Calculated properties

According to HSE06, an As dangling bond (backed by one Al, one Ga and one In) with added OH near the interface of Al2O3 on As-terminated In0.5Ga0.5As(001) (in the In0.5Ga0.5As layer, 0.8 Å from its lower arsenic-terminated (001) boundary with Al2O3 (interface 2)) (remark: one site in one model; the defect moves or rebonds away from this site; the site was built around H, so may be tight; a lower structure may be missing; the passivant doesn't stay bonded at the defect; not checked against measurements) has a binding energy (positive if bound) relative to a free OH radical (Fermi level at mid-gap of In0.5Ga0.5As) of 3.07 eV.
At the HSE06 level, a Ga dangling bond (backed by three N) with added OH near the interface of SiO2 on the polar faces of GaN (depth 0.7 Å in the GaN, Ga-polar (0001) face against SiO2, interface 1) (remark: one site in one model; the site was built around H, so may be tight; a lower structure may be missing; the defect moves or rebonds away from this site; not checked against measurements) shows an OH binding energy (positive = bound) vs. the free radical, charge state +1 before and after of 3.26 eV, a binding energy (positive if bound) relative to a free OH radical (Fermi level at the VBM of GaN) of 5.85 eV and a binding energy (positive if bound) relative to a free OH radical (Fermi level at mid-gap of GaN) of 4.24 eV.
At the HSE06 level, a Si dangling bond (backed by three O) with added OH near the interface of SiO2 on Si(001) (3.1 Å into the amorphous SiO2 from interface 1) (remark: one site in one model; the site was built around H, so may be tight; a lower structure may be missing; not checked against measurements) shows an OH binding energy (positive = bound) vs. the free radical, charge state 0 before and after of 6.12 eV, a binding energy (positive if bound) relative to a free OH radical (Fermi level at the VBM of Si) of 5.87 eV, a binding energy (positive if bound) relative to a free OH radical (Fermi level at mid-gap of Si) of 6.12 eV and a binding energy (positive if bound) relative to a free OH radical (Fermi level at the CBM of Si) of 6.12 eV.
At the HSE06 level, a Ga dangling bond (backed by three N) with added OH near the interface of Al2O3 on Al0.25Ga0.75N(0001) (depth 0.8 Å in the Al0.25Ga0.75N, Ga-polar (0001) face against Al2O3, interface 1) (remark: one site in one model; the site was built around H, so may be tight; a lower structure may be missing; the passivant also bonds to other atoms; not checked against measurements) shows an OH binding energy (positive = bound) vs. the free radical, charge state 0 before and after of 4.32 eV, a binding energy (positive if bound) relative to a free OH radical (Fermi level at the VBM of Al0.25Ga0.75N) of 1.33 eV, a binding energy (positive if bound) relative to a free OH radical (Fermi level at mid-gap of Al0.25Ga0.75N) of 3.19 eV and a binding energy (positive if bound) relative to a free OH radical (Fermi level at the CBM of Al0.25Ga0.75N) of 4.03 eV.